Simulation summary

According to HSE03, trigonal ordered In0.5Ga0.5Se0.75Te0.25 in P3m1, no. 156 has a computed bandgap energy of 0.49 eV.